Within HSE06, monoclinic LaGaI4 in C2/m is found to have a computed minimum direct energy gap of 2.13 eV, a bandgap calculated with spin–orbit coupling (SOC) of 2.06 eV and a computed direct band gap with SOC of 2.06 eV. RbMn4O8 in C2/m was studied in r2SCAN+U, where its net magnetic moment μ equals 1.00 μB per atom. NaCaBr2Cl in Cmcm was studied in r2SCAN+rVV10 shifted to the HSE06 gap, where its n_a(589 nm) equals 1.80, its b-axis refractive index at 589 nm equals 1.79 and its n (E ∥ c, λ = 589 nm) equals 1.76. Within r2SCAN, rhombohedral Ca3Ni8Cu in R3m is found to have a per-atom electron population of the occupied Ni(3d) states of 9.0, a nickel 3d band centre (filled states only, Fermi level at zero) of -1.71 eV, a per-atom electron population of the occupied Cu(3d) states of 9.8 and a copper 3d band centre (filled states only, Fermi level at zero) of -2.39 eV.